Computed values

1. beta-Si₃N₄, substitutional carbon impurity at the nitrogen site (site 1 of 2), substituted fraction x = 1/16: PBE net spin magnetic moment per cell 0.999 μ_B, largest atomic spin magnetic moment 0.359 μ_B
2. rock-salt MnO (space group Fm-3m), (001) surface, 13.3 Å film: MACE-MPA-0 (machine-learned potential) (remark: not the ground state) surface energy 0.61 J m-2
3. ordered Sn₀.₅Si₀.₅O₂ (space group No. 20): PBE mean atomic volume 17.5 Å3/atom
4. MoTaS₂Se₂ (space group No. 187), substitutional chlorine impurity at the sulfur site, substituted fraction x = 1/8: r²SCAN+D3(BJ) electronic density of states near the Fermi level (within about 0.4 eV) 0.264 states/eV per atom
5. NiHfSi (space group No. 119), neutral native nickel interstitial, 24-atom supercell, -0.75% in-plane biaxial strain, (001)-oriented in the ordered crystal's frame, pure-element reservoirs: PBE formation enthalpy 0.70 eV
6. Ru₂BaP₂ (space group No. 139), neutral boron interstitial, 25-atom host supercell, chemical potentials taken from the elemental phases: PBE (remark: doubtful: it includes the strain energy of another functional's geometry) formation enthalpy 1.53 eV
7. Cd₂AsPSe₆ (space group No. 146), atomically thin sheet, layer count 2: LDA calculated energy band gap 0.76 eV
8. Pb3SnSeTe3 (space group P4/mmm), (110) surface, 12.9 Å film: PBE calculated direct band gap 0.606 eV
9. K₂SbNbO₆ (space group No. 38): PBE0 calculated largest eigenvalue gap in the neighborhood of the Fermi level 2.891 eV, calculated gap between the highest occupied and lowest unoccupied levels 2.891 eV
10. VWS₂Se₂ (space group No. 156), substitutional niobium impurity at the tungsten site, substituted fraction x = 1/4: PBE+D3(BJ) electronic density of states near the Fermi level (within about 0.4 eV) 0.419 states/eV per atom, spin polarization near E_F -17.75 %, net spin magnetic moment per cell 3.175 μ_B, largest atomic spin magnetic moment 0.673 μ_B
11. ordered Mg₀.₅Zn₀.₅SiO₃ (space group No. 146): GW (G0W0 from PBE) calculated energy band gap 6.73 eV
12. Al5GaSe6, sheet: PBE+D3(BJ) (remark: doubtful) CBM depth below vacuum 3.41 eV